First-principles data

Formula	System	Functional	Result
intermediate in the aqueous cleavage of the Si-H bond of Si(OSiH3)3-H (a cluster model of silicon's native oxide) by HF with acetic acid	3 further explicit waters, etchant at 1 mol/L, its parts already together, associative path; at this point: adduct	ωB97M-V/SMD//B3LYP-D4	Si-H Wiberg bond order (bond to the leaving group) 0.82; intrinsic atomic orbital charge on the central Si 1.63 e; intrinsic atomic orbital charge on the leaving H -0.23 e; Si-F Wiberg bond order (new bond) 0.40
intermediate in the aqueous oxidation of the Si-H bond of Si(SiH3)(PH2)(OH)-H (a cluster model of silicon with phosphorus) by HO2⁻	3 further explicit waters, etchant at 1 mol/L, multistep oxidation; at this point: adduct	ωB97M-V/SMD//B3LYP-D4	Si-H Wiberg bond order (bond to the leaving group) 0.85; intrinsic atomic orbital charge on the central Si 0.99 e; intrinsic atomic orbital charge on the leaving H -0.21 e
the intermediate in the aqueous cleavage of the Si-H bond of SiH(SiH3)2-H (a cluster model of silicon) by F⁻	4 further explicit waters, etchant at 1 mol/L, associative path; at this point: adduct	ωB97M-V/SMD//B3LYP-D4	Si-H Wiberg bond order (bond to the leaving group) 0.76; intrinsic atomic orbital charge on the central Si 0.42 e; intrinsic atomic orbital charge on the leaving H -0.28 e; Si-F Wiberg bond order (new bond) 0.26
first transition state in the aqueous cleavage of the Si-H bond of Si(AsH2)(SiH3)(OH)-H (a cluster model of silicon with arsenic) by OH⁻	3 further explicit waters, etchant at 1 mol/L, associative path; at this point: Si-O forms	ωB97M-V/SMD//B3LYP-D4	Si-H Wiberg bond order (bond to the leaving group) 0.84; intrinsic atomic orbital charge on the central Si 0.82 e; intrinsic atomic orbital charge on the leaving H -0.22 e; Si-O Wiberg bond order (forming bond) 0.17
second transition state in the aqueous oxidation of the Si-H bond of Si(SiH3)F2-H (a cluster model of silicon) by peracetic acid	3 further explicit waters, etchant at 1 mol/L, multistep oxidation; at this point: H-O forms, Si-H breaks, O-O breaks and H transfer	ωB97M-V/SMD//B3LYP-D4	Si-H Wiberg bond order (bond to the leaving group) 0.57; intrinsic atomic orbital charge on the central Si 1.39 e; intrinsic atomic orbital charge on the leaving H -0.19 e
intermediate in the aqueous cleavage of the Si-H bond of Si(OH)2F-H by HF2⁻	3 further explicit waters, etchant at 1 mol/L, associative path; at this point: adduct	ωB97M-V/SMD//B3LYP-D4	Si-H Wiberg bond order (bond to the leaving group) 0.82; intrinsic atomic orbital charge on the central Si 1.72 e; intrinsic atomic orbital charge on the leaving H -0.26 e
the second transition state in the aqueous cleavage of the Si-H bond of SiH(GeH3)F-H (a cluster model of SiGe) by HF2⁻	3 further explicit waters, etchant at 1 mol/L, associative path; at this point: Si-H breaks and H transfer	ωB97M-V/SMD//B3LYP-D4	Si-H Wiberg bond order (bond to the leaving group) 0.30; intrinsic atomic orbital charge on the central Si 1.22 e; intrinsic atomic orbital charge on the leaving H -0.27 e
first transition state in the aqueous cleavage of the Si-H bond of SiH(SiH3)2-H (a cluster model of silicon) by F⁻	4 further explicit waters, etchant at 1 mol/L, associative path; at this point: Si-F forms	ωB97M-V/SMD//B3LYP-D4	Si-H Wiberg bond order (bond to the leaving group) 0.96; intrinsic atomic orbital charge on the central Si 0.26 e; intrinsic atomic orbital charge on the leaving H -0.12 e; Si-F Wiberg bond order (forming bond) 0.07
the intermediate in the aqueous oxidation of the Si-H bond of Si(SiH3)2(OH)-H (a cluster model of silicon) by H2O2	3 further explicit waters, etchant at 1 mol/L, multistep oxidation; at this point: adduct	ωB97M-V/SMD//B3LYP-D4	Si-H Wiberg bond order (bond to the leaving group) 0.92; intrinsic atomic orbital charge on the central Si 0.63 e; intrinsic atomic orbital charge on the leaving H -0.14 e
first transition state in the aqueous cleavage of the Si-H bond of Si(SiH3)3-H (a cluster model of silicon) by NH2O⁻	3 further explicit waters, etchant at 1 mol/L, associative path; at this point: Si-O forms	ωB97M-V/SMD//B3LYP-D4	Si-H Wiberg bond order (bond to the leaving group) 0.92; intrinsic atomic orbital charge on the central Si 0.15 e; intrinsic atomic orbital charge on the leaving H -0.12 e; Si-O Wiberg bond order (forming bond) 0.15
aqueous Si(SiH3)(CH3)(OH)-H	before any attack on the bond shown by the dash	ωB97M-V/SMD//B3LYP-D4	Si-H Wiberg bond order (bond to the leaving group) 0.89; intrinsic atomic orbital charge on the central Si 1.09 e; intrinsic atomic orbital charge on the leaving H -0.19 e; HOMO energy -9.575 eV; LUMO energy (may be a diffuse state) 0.987 eV
first transition state in the aqueous cleavage of the Si-H bond of Si(AsH2)(SiH3)(OH)-H (a cluster model of silicon with arsenic) by HF	3 further explicit waters, etchant at 1 mol/L, associative path; at this point: Si-F forms and H transfer	ωB97M-V/SMD//B3LYP-D4	Si-H Wiberg bond order (bond to the leaving group) 0.89; intrinsic atomic orbital charge on the central Si 0.88 e; intrinsic atomic orbital charge on the leaving H -0.17 e; Si-F Wiberg bond order (forming bond) 0.19